First-principles data

theta-tantalum(III) nitride (space group P-6m2), In<sub>Ta</sub>; DFT (r2SCAN) (remark: not checked against measurements); lowest eigenvalue of the elastic dipole tensor (positive for lattice expansion): 8.8 eV; intermediate eigenvalue of the elastic dipole tensor (positive for lattice expansion): 8.8 eV; maximum eigenvalue of the elastic dipole tensor P<sub>ij</sub> (positive = expansive): 12.3 eV
B–O bond scission of BO* to B* + O* over the Si termination of tetragonal MoSi<sub>2</sub>(112); harmonic transition-state theory on rev-vdW-DF2 (remark: this method missed its lab check on barriers; a lower path, on which other bonds change too, may exist); log10 k<sub>f</sub>(200 °C) in s⁻¹: -4.5; log10 k<sub>f</sub>(300 °C) in s⁻¹: -1.5; log10 k<sub>f</sub>(400 °C) in s⁻¹: 0.7
amorphous In-Zn-O with In:Zn = 1:1, O atom (bonded to 3 In and 1 Zn; 3.52 Å from the defect) at an O vacancy (charge +2; the missing O was bonded to 4 In; nearest metals In at 2.1 Å, In at 2.3 Å, In at 2.3 Å, In at 2.6 Å and Zn at 3.0 Å); HSE06 on r2SCAN geometries (remark: such values missed their lab check; a learned potential made the glass); oxygen-17 quadrupolar coupling C_Q: -2.66 MHz
bare platinum(111), bis(cyclopentadienyl)dihydridomolybdenum adsorbed, 1.07 nm² supercell, gas pressure 10 Pa; transition-state theory on optB88-vdW//r2SCAN+rVV10 (remark: not checked against measurements; its electronic state is in doubt; the adsorbed molecule has a nearly broken bond); log₁₀ of the equilibrium fractional surface coverage of the undissociated molecule at 250 °C, reactions excluded: 0.0
the reaction NH2N* → NH2* + N* on Mo(321); rev-vdW-DF2 (remark: this method missed its lab check); forward activation barrier from the adsorbed reactant: 0.49 eV
single fluorine atom adsorbed on the clean α-MoO<sub>3</sub>(010) surface, areal density of adsorbates: 0.77 nm⁻²; rev-vdW-DF2//r2SCAN+rVV10 (remark: not checked against measurements); adsorption energy, negative when adsorption is favourable: -0.99 eV; adsorption energy relative to ½ F<sub>2</sub>: 0.19 eV
amorphous In-Zn-O with In:Zn = 1:2, O atom (bonded to 1 In and 3 Zn; 2.73 Å from the defect) at interstitial H (charge +1; as a hydroxyl; nearest metals Zn at 2.3 Å, Zn at 2.4 Å, In at 2.4 Å, Zn at 2.4 Å and In at 2.8 Å); LAK on r2SCAN geometries (remark: such values missed their lab check; a learned potential made the glass); oxygen-17 quadrupolar coupling C_Q: 2.11 MHz
gas-phase reaction Zr(NMe2)(OiPr)3 → Zr(OiPr)3 + NMe2; PBE0-D3(BJ) (remark: not checked against measurements); BDE_298: 345.5 kJ mol⁻¹; reaction entropy at 298 K and 1 bar: 208 J/(mol K)
clean RuAl(110) surface, N atom (bonded to 2 Ru and Al of the surface) of reacted NO (split into N (on Al and Ru) and O (on Al and Ru)), adsorbed at an areal density of 1.00/nm²; PBEsol ΔSCF on r2SCAN+rVV10 geometries (remark: not checked against measurements; other products may be lower); N 1s binding energy shift relative to N bonded to 3 H in gas-phase NH<sub>3</sub>, with the work function of the adsorbate-free surface added: -3.54 eV
wolfram (W) (space group Im-3m), step running along the [001] direction on the (110) facet, unreconstructed, monatomic step, from vicinal (210), terrace width 6.7 Å; RPBE on rescaled PBEsol geometries (remark: such dipoles came out smaller than the few measured ones); step dipole per period along the edge (positive values lower the work function): 0.309 D
isolated K⁰–Cr⁰ atom pair, lowest-lying state found, classical elastic scattering, repulsive part of the interaction, vs. relative kinetic energy; scalar-relativistic PBE0 (remark: not checked against measurements); σ<sub>MT</sub>(E = 100 eV): 3.28 Å²; σ<sub>MT</sub>(E = 300 eV): 1.87 Å²; σ<sub>MT</sub>(E = 1000 eV): 0.958 Å²; σ<sub>MT</sub>(E = 3000 eV): 0.447 Å²
substitutional Ir on the Ta site in amorphous Ir<sub>45</sub>Ta<sub>55</sub>, mean value over the sites sampled; RPBE on r2SCAN geometries (remark: the same calculation in r2SCAN missed its lab check; a learned potential made the glass; only 2 sites gave a value; sites were chosen for an easy hop of the host's atom); vacancy-hop activation energy relative to Ta self-diffusion (migration barrier difference minus binding energy): 0.92 eV
amorphous Si3N4 with 4.3 NH2 and 4.3 NH per nm², reaction Ru(tmm)(CO)3 → Ru(tmm)(CO)2* + CO (Ru(tmm)(CO)3 = tricarbonyl(trimethylenemethane)ruthenium) at a full inhibitor layer of butanoic acid (bound by nPrCOOH + NH2* → C4H7O2* + NH3; 4.3 per nm²), less one molecule per cell,, 1.16 nm² cell, gas at 10 Pa; transition-state theory on ωB97M-V//r2SCAN+rVV10 (remark: not checked against measurements; its edge-sharing tetrahedra may be unusually reactive; one patch of a glass that a learned potential made; the slab has a lower form; with estimated vibrations); common logarithm of the forward reaction rate coefficient (per second, from the adsorbed state) at 250 °C: -5.8
bare NiSi(010), in the setting Pnma, whose b is the shortest axis, O atom (bonded to W, and to Si of the surface) of intact adsorbed WOCl4, coverage 0.89 per nm²; r2SCAN+rVV10 (remark: the thin slab distorts; the surface is metastable, as it has a lower form; at best metastable, as a reacted form is lower); length of the O–W bond: 1.82 Å; O–Si(surf) bond length: 1.68 Å; height relative to the topmost heavy atom of the surface before adsorption: 1.5 Å
exchange reaction Al(CH<sub>3</sub>)<sub>2</sub>Cl(g) + Zn(C<sub>2</sub>H<sub>5</sub>)<sub>2</sub>(g) → Al(C<sub>2</sub>H<sub>5</sub>)(CH<sub>3</sub>)<sub>2</sub>(g) + Zn(C<sub>2</sub>H<sub>5</sub>)Cl(g); collision-limit rate theory on PBE0-D3(BJ)//ωB97X-D3(BJ) (remark: not checked against measurements; no saddle was found, and the real rate may be far lower); common logarithm of an upper bound on the second-order rate coefficient in cm³ molecule⁻¹ s⁻¹ at 100 °C in the infinite-pressure limit: -11.0; common logarithm of an upper bound on the second-order rate coefficient in cm³ molecule⁻¹ s⁻¹ at 200 °C in the infinite-pressure limit: -10.7; common logarithm of an upper bound on the second-order rate coefficient in cm³ molecule⁻¹ s⁻¹ at 300 °C in the infinite-pressure limit: -10.4; common logarithm of an upper bound on the second-order rate coefficient in cm³ molecule⁻¹ s⁻¹ at 400 °C in the infinite-pressure limit: -10.3
Si0.5Ge0.5(100), with OH on each dimer's Si and H on its Ge, on alternate sides of the row, butanethiol adsorbed, simulation cell cross-section 1.22 nm²; optB88-vdW//r2SCAN+rVV10 (remark: not checked against measurements; one random arrangement of the alloy); molecular E<sub>ads</sub>, negative for exothermic adsorption: -0.77 eV
amorphous In-Ga oxide (In:Ga = 3:1), O atom (bonded to 4 In; 3.54 Å from the defect) at an O vacancy (charge 0; the missing O was bonded to 4 In; nearest metals In at 1.9 Å, In at 2.1 Å, In at 2.3 Å, In at 3.0 Å and Ga at 3.2 Å); DFT (r2SCAN) (remark: not checked against measurements; a learned potential made the glass; it may ionize in a larger cell; with the core hole its sign may differ); ΔE<sub>B</sub>(O 1s, initial state) with respect to the pristine-film O average: 0.58 eV; initial-state O 1s core-level binding energy shift relative to the same atom in the defect-free structure: 0.07 eV
amorphous InGaZnO4 of low density (4.75 g/cm³), Ga atom (bonded to 4 O; 3.01 Å from the defect) at an O vacancy (charge +2; the missing O was bonded to 1 In and 2 Ga; nearest metals In at 2.0 Å, Ga at 2.7 Å, Ga at 3.0 Å, Ga at 3.2 Å and Ga at 3.7 Å); HSE06 on r2SCAN geometries (remark: such values missed their lab check; a learned potential made the glass; includes a lasting rearrangement of the glass); ⁷¹Ga NMR quadrupolar coupling parameter C_Q: 29.0 MHz
gaseous GaCl3(SMe2); PBE0-D3(BJ); minimum Ga-Cl distance from the central atom to a ligand: 2.145 Å; maximum Ga-Cl distance between the central atom and its ligands: 2.161 Å; Ga-L bond length (L bound through S): 2.408 Å; IAO partial charge of the central Ga atom: 0.67 e; Bader charge of the central Ga atom: 1.60 e
gas-phase ligand exchange Mo(CH2CHCH2)Cp(CO)2 + AlH3 → MoH(CH2CHCH2)(CO)2 + AlH2Cp; ωB97M-V//ωB97X-D3(BJ) (remark: not checked against measurements); enthalpy change at 298 K from the separated reactants to the singlet activated complex of step 1 of 2: 55.9 kJ mol⁻¹
cubic gallium monophosphide, Cu<sub>Ga</sub>, most stable configuration of each charge state; DD-r2SCAN (remark: not checked against measurements); relaxation volume ΔV<sub>rel</sub> of the -1 charge state, Fermi energy at the valence band edge: -5.2 Å3; relaxation volume for q = -1, E<sub>F</sub> at the CBM: -2.3 Å3; lowest (most negative or least positive) strain derivative of the formation energy among defect orientations, (001) biaxial tension, charge state -1, Fermi level at the valence band maximum: -31 meV/%; upper bound over defect orientations of the formation energy change per unit tensile biaxial strain in the (001) plane, charge -1, Fermi level at VBM: 66 meV/%; strain sensitivity of the defect formation energy under [110] uniaxial tensile stress, signed minimum over orientations (q = -1, Fermi level at VBM): -15 meV/%; formation energy change per unit tensile strain under [110] uniaxial stress, highest value over orientations, q = -1, E<sub>F</sub> at the valence band maximum: 32 meV/%
gas-phase dissociative electron attachment e⁻ + allyl → C2H3 + CH2⁻, parent molecule: allyl radical; ωB97M-V//ωB97X-D3(BJ) (remark: not checked against measurements); E<sub>th</sub> (thermochemical, 0 K): 4.69 eV
substitutional Zn on one Si site 1.9 Å below the Si-terminated PtSi(011) surface, lattice constants ordered b < a < c; r2SCAN+rVV10 on rescaled rev-vdW-DF2 geometries (remark: the same calculation in rev-vdW-DF2 missed its lab check on pure metals); energy to replace one silicon atom with zinc using the elemental solids as reservoirs: 0.27 eV; segregation energy E<sub>seg</sub> with respect to the same type of site at a depth of 5.1 Å (negative if this site is favoured): 0.47 eV
Y-substituted m-phase HfO<sub>2</sub> (P21/c) with an Y cation fraction of 6.25% and a compensating O-vacancy fraction of 1.56%, lattice-matched to the polar phase's (001) plane under +1% biaxial strain, own minimum-energy orientation, cation disorder from a single Hf<sub>30</sub>Y<sub>2</sub>O<sub>63</sub> SQS; r2SCAN+rVV10; average Bader charge of Y: 2.23 e; average Bader charge of Hf: 2.72 e; average Bader charge of O: -1.37 e
bare Ru(0001), reaction [C6H5N]H* + HfCpCl3 → [C6H5N]Hf(C5H5)Cl2* + HCl (HfCpCl3 = trichloro(cyclopentadienyl)hafnium) at a full inhibitor layer of aniline (bound by aniline → C6H6N* + ½ H2; 1.9 per nm²), 1.57 nm² cell; optB88-vdW//r2SCAN+rVV10 (remark: not checked against measurements; other bonds change too); overall energy change of reaction from isolated reactants to isolated products: -0.74 eV
exchange reaction SiH(CH<sub>3</sub>)<sub>3</sub>(g) + SiH<sub>2</sub>Cl<sub>2</sub>(g) → SiCl(CH<sub>3</sub>)<sub>3</sub>(g) + SiH<sub>3</sub>Cl(g); transition-state theory with Eckart tunneling on r2SCAN-D4//ωB97X-D3(BJ) (remark: not checked against measurements); log₁₀[k<sub>∞</sub>(100 °C)/(cm³ molec⁻¹ s⁻¹)]: -33.8; log₁₀[k<sub>∞</sub>(200 °C)/(cm³ molec⁻¹ s⁻¹)]: -29.6; log₁₀[k<sub>∞</sub>(300 °C)/(cm³ molec⁻¹ s⁻¹)]: -26.9; log₁₀[k<sub>∞</sub>(400 °C)/(cm³ molec⁻¹ s⁻¹)]: -25.0
gas-phase oxidative addition of SiH₂Cl₂ to PtCl₂(CO) to form Pt(SiH₂Cl)Cl₃(CO); r2SCAN-D4//ωB97X-D3(BJ) (remark: the same calculation in ωB97M-V missed its lab check on transition metals' reaction enthalpies; a species has a lower, rearranged form); ΔH<sub>rxn</sub> at 298 K: -27.8 kJ mol⁻¹
GaF<sub>3</sub>(01-12) + 1 GaF<sub>3</sub> unit, reaction Ga* + F* + HCl(g) → GaCl* + HF(g) at the added Ga atom (originally bonded to 6 F), 2.01 nm^2 surface supercell; HSE06-D3(BJ)//r2SCAN+rVV10 (remark: not checked against measurements); ligand-uptake reaction energy: -0.41 eV
surface-hydroxylated m-HfO<sub>2</sub>(-111) (2.3 OH_t and 2.3 OH_br per nm²), O atom (bonded to C) of intact adsorbed tricarbonyl(1,3-cyclohexadiene)ruthenium, adsorbed at an areal density of 0.76/nm²; PBEsol ΔSCF on r2SCAN+rVV10 geometries (remark: its lab check passed, but had no case like this); O 1s core ionization energy (relative to the vacuum level of the surface with no adsorbate, calibrated using one experimental peak): 539.04 eV; ΔBE(O 1s) vs. the substrate peak: 3.70 eV
gaseous TeOBr2⁻, doublet, anion of: dibromooxotellurium; ωB97X-D3(BJ); ω<sub>harm</sub> (mode 1 of 6, numbered by increasing wavenumber): 57 cm^-1; ω<sub>harm</sub> (mode 2 of 6, numbered by increasing wavenumber): 64 cm^-1; ω<sub>harm</sub> (mode 3 of 6, numbered by increasing wavenumber): 158 cm^-1; ω<sub>harm</sub> (mode 4 of 6, numbered by increasing wavenumber): 159 cm^-1; ω<sub>harm</sub> (mode 5 of 6, numbered by increasing wavenumber): 232 cm^-1; ω<sub>harm</sub> (mode 6 of 6, numbered by increasing wavenumber): 855 cm^-1
reaction Mo((CH3)3CN)2(HN(CH3)2)(NH2)* → Mo((CH3)3CN)2(NH2)* + HN(CH3)2* on Mo/N-terminated β-Mo2N(001); harmonic transition-state theory on rev-vdW-DF2 (remark: this method missed its lab check on barriers; the program warned about an electronic state; the barrier may be too low, as DFT didn't follow the whole path); log10 k<sub>f</sub>(200 °C) in s⁻¹: 9.8; log10 k<sub>f</sub>(300 °C) in s⁻¹: 10.2; log10 k<sub>f</sub>(400 °C) in s⁻¹: 10.5; log10 of the reverse rate coefficient in s⁻¹ per surface site at 300 °C, for unit coverages of the reacting species: 4.3
HfO<sub>2</sub> in the polar orthorhombic phase (space group Pca2_1, No. 29) with uncompensated V_O on 1.56% of O sites, epitaxial (111) film, -2% in-plane biaxial strain, Hf<sub>32</sub>O<sub>63</sub> supercell, single domain, 1 = long axis, 3 = direction of P with fluorite as reference; DFT (r2SCAN) (remark: not checked against measurements); piezoelectric stress coefficient e<sub>33</sub>: -1.67 C/m²; piezoelectric stress coefficient e<sub>31</sub>: -1.30 C/m²; piezoelectric stress coefficient e<sub>32</sub>: -1.48 C/m²; piezoelectric stress coefficient e<sub>15</sub>: -0.14 C/m²; piezoelectric stress coefficient e<sub>24</sub>: 0.70 C/m²